Simulation summary

| Crystal | Space group | Theory | Compression modulus [GPa] |
|---|---|---|---|
| LiBi | P4/mmm, tetragonal | DFT (r2SCAN) | 38 |